CuSc2Si2 [C2/m]; DFT-r2SCAN; shear modulus 74.9 GPa; Young's modulus 184 GPa; Poisson ratio 0.23; density 4.21 g/cm³; hydrostatic bulk modulus 114 GPa; universal anisotropy index 0.09
Ca3Ga2Pt7 [R-3m]; DFT-r2SCAN; shear modulus 62.0 GPa; Young's modulus 162 GPa; Poisson ratio 0.31; density 12.3 g/cm³; hydrostatic bulk modulus 143 GPa; universal anisotropy index 0.38
CoSb2Ti5 [I4/mcm]; DFT-r2SCAN; shear modulus 57.3 GPa; Young's modulus 148 GPa; Poisson ratio 0.29; density 6.50 g/cm³; hydrostatic bulk modulus 117 GPa; universal anisotropy index 0.42
C13H11BrN2O [P-1]; r2SCAN+rVV10; shear modulus 3.4 GPa; Young's modulus 9.4 GPa; Poisson ratio 0.36; density 1.75 g/cm³; hydrostatic bulk modulus 10.6 GPa; universal anisotropy index 9.1
A15 iron [Pm-3n]; DFT-r2SCAN; shear modulus 71.9 GPa; Young's modulus 189 GPa; Poisson ratio 0.31; density 7.72 g/cm³; hydrostatic bulk modulus 167 GPa; universal anisotropy index 1.6; vs observed: Fe (Im-3m): density 7870 kg/m³ (at STP); Fe (α (bcc), Im-3m): bulk modulus 167 GPa (300 K); Fe (α): Poisson's ratio 0.29 (298 K, isotropic solid); Fe (α, Im-3m): shear modulus 82 GPa (293 K); Fe (α, bcc, Im-3m): Young's modulus 207 GPa (298 K)
HfRh2Si2 [I4/mmm]; DFT-r2SCAN; shear modulus 99.0 GPa; Young's modulus 257 GPa; Poisson ratio 0.30; density 9.73 g/cm³; hydrostatic bulk modulus 210 GPa; universal anisotropy index 0.26
BaIn2PtRh [P4/nmm]; DFT-r2SCAN; shear modulus 20.8 GPa; Young's modulus 57.5 GPa; Poisson ratio 0.38; density 9.21 g/cm³; hydrostatic bulk modulus 82.2 GPa; universal anisotropy index 0.16
Mg3Pt [P6_3/mmc]; DFT-r2SCAN; shear modulus 25.0 GPa; Young's modulus 67.6 GPa; Poisson ratio 0.35; density 5.88 g/cm³; hydrostatic bulk modulus 76.7 GPa; universal anisotropy index 0.86
Bi2MgSe4 [Fd-3m]; r2SCAN+rVV10; shear modulus 15.3 GPa; Young's modulus 41.9 GPa; Poisson ratio 0.37; density 6.14 g/cm³; hydrostatic bulk modulus 53.9 GPa; universal anisotropy index 0.52
BiY2 [P4/nmm]; r2SCAN+rVV10; shear modulus 36.0 GPa; Young's modulus 90.2 GPa; Poisson ratio 0.25; density 7.29 g/cm³; hydrostatic bulk modulus 60.1 GPa; universal anisotropy index 0.37
As2Ba2NNi2 [C2/m]; DFT-r2SCAN; shear modulus 31.3 GPa; Young's modulus 80.4 GPa; Poisson ratio 0.28; density 6.26 g/cm³; hydrostatic bulk modulus 60.4 GPa; universal anisotropy index 0.45
Fe3Pt [Pm-3n]; DFT-r2SCAN; shear modulus 89.2 GPa; Young's modulus 232 GPa; Poisson ratio 0.30; density 11.4 g/cm³; hydrostatic bulk modulus 193 GPa; universal anisotropy index 0.95